gas-phase reaction AlH2(dmap) → AlH2(CH3NCH2CH(CH3)O) + CH3, dmap: 1-dimethylamino-2-propoxide; rev-vdW-DF2//PBE0-D3(BJ) (remark: not checked against measurements); reaction enthalpy at 298 K 302.8 kJ/mol